DFT results

r2SCAN run on garnet YAG, Sb_i diffusion, +5 charge state (remark: In r2SCAN a form with the displaced host atom further from the guest, or the host further rearranged, lies up to 0.6 eV below the lowest compact form) finished: three-dimensional migration energy = 2.51 eV
r2SCAN run on SrRu2Ge2(101) (#139), outermost layer a half layer of Sr, subsurface Ru finished: outward relaxation of surface Sr atoms relative to the slab center = -0.17 Å
r2SCAN with HSE06 band edges run on Ca3SiO (#62), point defect B_Si finished: zero-phonon transition energy for electron capture by the q = 0 defect = 0.44 eV, relaxation energy for electron capture in charge state 0 = 0.21 eV, mean phonon energy ħω for electron capture at q = 0 = 33 meV, lower bound to the Huang-Rhys S factor for electron capture at a centre in charge state 0 = 6.4, classical barrier for nonradiative electron capture in the 0 charge state = 0.06 eV
r2SCAN run on Nb5Si3 (pentaniobium trisilicide) (#140), (101) slab, outermost layer Nb, subsurface Si finished: WF = 3.94 eV
r2SCAN+rVV10 with HSE06 band edges run on ordered GeTe0.25Se0.75 (#31), point defect V_Se, Wyckoff site 2a, x = 0, y = 0.76, z = 0.03 (remark: further charges may be stable; By its imaginary polar vibration the perfect crystal would distort at 0 K, and these numbers are for the undistorted form) finished: zero-phonon transition energy for electron capture by the q = +2 defect = 0.45 eV, relaxation energy for electron capture in charge state +2 = 0.18 eV, mean phonon energy ħω for electron capture at q = +2 = 17 meV, lower bound to the Huang-Rhys S factor for electron capture at a centre in charge state +2 = 10.7, classical barrier for nonradiative electron capture in the +2 charge state = 0.10 eV, peak photon energy emitted if electron capture by the +2 charge state is radiative = 0.27 eV
r2SCAN+rVV10 run on BaMnSb2 (I4/mmm), neutral Sb vacancy, site 4c at 0 0.5 0, Sb-rich (remark: Another defect let the crystal relax to a form that is 7 meV per atom lower, so the crystal may be unstable, though in a metal so small a gain may come from the sampling of k-points) finished: unrelaxed defect formation energy = 1.16 eV, ΔM_net = 0.0 Bohr magnetons
r2SCAN+rVV10 with HSE06 band edges run on InGeSe (#166), point defect F_Se, at the chemical potential limit most favorable to the defect finished: formation energy with the Fermi level at midgap = 1.02 eV
r2SCAN run on IrO2 (Pa-3), (100) surface, ending in O over Ir finished: scalar surface stress ½ Tr f (positive if tensile) = -0.1 N/m
r2SCAN+rVV10 with HSE06 band edges run on C8H20Cl4N2Pb (#14) (remark: By its imaginary polar vibration the perfect crystal would distort at 0 K, and these numbers are for the undistorted form) finished: p-type doping limit above the VBM = 1.11 eV
r2SCAN+rVV10 with HSE06 band edges run on ordered CdSe0.25S0.75 (#31), point defect Fe_Cd, 4b position, fractional coordinates 0.24, 0.66, 0.98 finished: transition level ε(1+/0) measured from the VBM = 1.08 eV, transition level ε(1+/0) measured down from the CBM = 0.96 eV
HSE06 run on Mg2HgCdS4 (I-42m), Fe on Mg's site finished: transition level ε(1+/0) measured from the VBM = 0.97 eV, transition level ε(1+/0) measured down from the CBM = 1.62 eV
r2SCAN run on SrCu2GeS4(0001) (#154), outermost layer a half layer of Sr, subsurface S, from the bulk band edges finished: electron affinity = 2.22 eV